First-principles data

| crystal | symmetry | theory | result |
|---|---|---|---|
| Sr2VWO6 | C2/m, monoclinic | r2SCAN+U | magnitude of the spin contribution to the vanadium magnetic moment in the presence of SOC 1.49 μ_B; magnitude of the spin contribution to the tungsten magnetic moment in the presence of SOC 0.38 μ_B |
| Ru2FeSn | Fm-3m, cubic | r²SCAN | magnitude of the spin contribution to the ruthenium magnetic moment in the presence of SOC 0.55 μ_B; magnitude of the spin contribution to the iron magnetic moment in the presence of SOC 3.35 μ_B; net μ_spin (SOC) 4.34 μB per formula unit |
| AmZr7O16 | P1, triclinic | r²SCAN | magnitude of the spin contribution to the americium magnetic moment in the presence of SOC 4.33 μ_B; net μ_spin (SOC) 4.84 μB per formula unit |
| Li3Mn2NpSe6 | C2/m, monoclinic | r²SCAN | magnitude of the spin contribution to the manganese magnetic moment in the presence of SOC 4.23 μ_B; magnitude of the spin contribution to the neptunium magnetic moment in the presence of SOC 2.97 μ_B; net μ_spin (SOC) 11.88 μB per formula unit |
| K3ScNp2Te6 | C2/m, monoclinic | r2SCAN+rVV10 | magnitude of the spin contribution to the neptunium magnetic moment in the presence of SOC 3.70 μ_B |
| RbNaNpBr6 | P-31c, trigonal | r2SCAN+U | magnitude of the spin contribution to the neptunium magnetic moment in the presence of SOC 2.84 μ_B; net μ_spin (SOC) 2.88 μB per formula unit |
| MnGaAm3S7 | P6_3, hexagonal | r²SCAN | magnitude of the spin contribution to the americium magnetic moment in the presence of SOC 5.75 μ_B; net μ_spin (SOC) 17.53 μB per formula unit |
| SnMo(PO4)2 | C2/m, monoclinic | r2SCAN+U | magnitude of the spin contribution to the molybdenum magnetic moment in the presence of SOC 1.09 μ_B |
| Au2MnAl | P4/mmm, tetragonal | r²SCAN | magnitude of the spin contribution to the manganese magnetic moment in the presence of SOC 4.08 μ_B |
| FeZrSbO6 | P312, trigonal | r2SCAN+U | magnitude of the spin contribution to the iron magnetic moment in the presence of SOC 4.02 μ_B |
| RbMnAuTe2 | Cmme, orthorhombic | r2SCAN+rVV10 | magnitude of the spin contribution to the manganese magnetic moment in the presence of SOC 4.26 μ_B |
| TlNiAlF6 | P312 | r2SCAN+U | magnitude of the spin contribution to the nickel magnetic moment in the presence of SOC 1.75 μ_B; net μ_spin (SOC) 2.00 μB per formula unit |
| Ta3Mo2Cr | Cmmm, orthorhombic | r²SCAN | magnitude of the spin contribution to the chromium magnetic moment in the presence of SOC 1.64 μ_B |
| BaCuMnTe3 | Cmcm, orthorhombic | r2SCAN+rVV10 | magnitude of the spin contribution to the manganese magnetic moment in the presence of SOC 4.27 μ_B; net μ_spin (SOC) 4.18 μB per formula unit |
| CuNpO4 | P2_1/c, monoclinic | r²SCAN | magnitude of the spin contribution to the copper magnetic moment in the presence of SOC 0.63 μ_B; magnitude of the spin contribution to the neptunium magnetic moment in the presence of SOC 0.91 μ_B |
| NaTlRuBr6 | C2, monoclinic | r2SCAN+rVV10 | magnitude of the spin contribution to the ruthenium magnetic moment in the presence of SOC 1.33 μ_B |